Calculated properties

When an In atom (neighbours O at 2.07, 2.11, 2.12, 2.17 and 2.32 Å; nearest metal Zn at 3.05 Å; 4.99 Å from the defect) at an O vacancy (charge +1; the missing O was bonded to 2 In and 1 Zn; nearest metals In at 2.0 Å, Zn at 2.1 Å, In at 2.2 Å, In at 3.1 Å and In at 3.3 Å) in amorphous In-Zn oxide (In:Zn = 1:1) is calculated with HSE06 on r2SCAN geometries (remark: a learned potential made the glass; it may ionize in a larger cell; this form is never the stable one in HSE06), the s-orbital spin population in the atom's PAW sphere is 0.002 electrons, the p-projected spin density integrated over the atomic PAW sphere is 0.001 electrons and the local d spin magnetization in the PAW sphere is 0.001 electrons.
When the reaction Hf(MeCp)2Me2 → Hf(MeCp)2Me* + Me* (Hf(MeCp)2Me2 = dimethylbis(methylcyclopentadienyl)hafnium) on amorphous Al2O3 with 7.2 OH per nm² (2.22 nm² cell) is calculated with rev-vdW-DF2//r2SCAN+rVV10 (remark: r2SCAN+rVV10 missed its lab check on barriers; a lower path may exist; includes a surface proton's move; one patch of a glass that a learned potential made; the slab has a lower form), the energy barrier with respect to the adsorbed state is 1.09 eV.
When an isolated pair of neutral Ru and I atoms (lowest electronic state found, relative to the separate atoms) is calculated with scalar-relativistic Hartree-Fock (remark: not checked against measurements), the V(r = 0.35 Å) is 8856.2 eV, the V(r = 0.4 Å) is 6114.6 eV, the V(r = 0.45 Å) is 4421.5 eV, the V(r = 0.5 Å) is 3295.3 eV, the V(r = 0.6 Å) is 1888.5 eV and the V(r = 0.7 Å) is 1092.2 eV.
When W at the coincidence interface of Ru(0001) with β-Si3N4(0001) (one solute atom per 1.58 nm², matched at 25:3 surface cells, rotated by 30°, Si3N4 strained by 2.6% and 2.6%) is calculated with RPBE (remark: not checked against measurements; an idealized interface, with no sites tried inside the Si3N4), the solute segregation energy to the lowest-energy site from a substitutional site in bulk Ru (negative if bound) is -0.47 eV.
We ran transition-state theory on ωB97M(2)//PBE0-D3(BJ) on the gas-phase reaction La(NEtMe)3 → LaH(NEtMe)2 + MeN=CHMe (remark: not checked against measurements; the saddle lies below the separated products) and found that its base-10 logarithm of the high-pressure limiting rate constant (in s⁻¹) at 200 °C is 0.8, its base-10 logarithm of the high-pressure limiting rate constant (in s⁻¹) at 300 °C is 4.2 and its base-10 logarithm of the high-pressure limiting rate constant (in s⁻¹) at 400 °C is 6.1.
We ran ωB97M-V//ωB97X-D3(BJ) on the gas-phase dissociative electron attachment e⁻ + GeCl3(OAc) → GeCl3 + OAc⁻ (remark: not checked against measurements) and found that its 0 K thermochemical threshold energy is 0.57 eV.
We ran harmonic transition-state theory on r2SCAN+rVV10//rev-vdW-DF2 on the reaction Ir(EtCp)(chd)* → Ir(cyclo[CH2CHCHCHCHCH])(EtCp)* + H* on Ir(211) (chd: 1,3-cyclohexadiene) (remark: the same calculation in rev-vdW-DF2 missed its lab check on barriers; DFT didn't follow the whole path) and found that its log10 of the forward rate constant in s⁻¹ at 200 °C is 11.1, its log10 of the forward rate constant in s⁻¹ at 300 °C is 11.4, its log10 of the forward rate constant in s⁻¹ at 400 °C is 11.6, its log10 of the backward rate constant in site⁻¹ s⁻¹ at 300 °C and unit coverages is -2.3 and its common logarithm of the reaction probability per molecule striking the surface from the gas at 300 °C is 0.0.
When gaseous ReO2H (name: hydridodioxorhenium) is calculated with PBE0-D3(BJ)//ωB97X-D3(BJ) (remark: not checked against measurements; the double hybrid and the other functionals disagree; a ground state's spin is unsure), the vertical ionization energy is 10.40 eV.
When inward diffusion of C at the Ru/Si-terminated CsCl-type RuSi(110) surface (θ_C = 1.4 atoms/nm², lowest surface minimum → lowest subsurface minimum ≤ 2.15 Å deep) is calculated with RPBE on rescaled rev-vdW-DF2 geometries (remark: not checked against measurements), the overall energy barrier without zero-point correction is 1.12 eV.
We ran rev-vdW-DF2 on free-standing InSe monolayer with As at the In site (remark: such values missed their lab check) and found that its (2+/+) CTL above the VBM is -0.30 eV, its (2+/+) CTL below the CBM is 1.76 eV, its (+2/+1) transition level referenced to vacuum is -6.46 eV, its (−/2−) CTL above the VBM is 2.35 eV, its (−/2−) CTL below the CBM is -0.89 eV and its (-1/-2) transition level referenced to vacuum is -3.81 eV.
We ran DFT-PBEsol on tungsten at a substitutional site (W_{Al}) in fcc aluminum (remark: this method missed its lab check) and found that its defect relaxation volume is -5.1 Å3, its biaxial strain coefficient of the formation energy, (111) plane, tensile strain positive is 29 meV/% and its strain derivative of the defect formation energy under uniaxial tension along [100] is 8 meV/%.
We ran r2SCAN+rVV10 on a freestanding (111)-oriented Hf0.5Zr0.5O2 thin film 4 cation layers thick, cut from the ferroelectric orthorhombic Pca2_1 phase (P ∥ c, alternating Hf/Zr planes, 4 H2O(ads) per face and 1 H⁺ moved (P+ face → P− face) per 45 Å²) (remark: not checked against measurements) and found that its mean nearest-neighbor cation–anion distance in cation layer 1 from the polarization's positive face is 2.160 Å, its mean nearest-neighbor cation–anion distance in cation layer 2 from the polarization's positive face is 2.141 Å, its mean nearest-neighbor cation–anion distance in cation layer 3 from the polarization's positive face is 2.140 Å and its mean nearest-neighbor cation–anion distance in cation layer 4 from the polarization's positive face is 2.141 Å.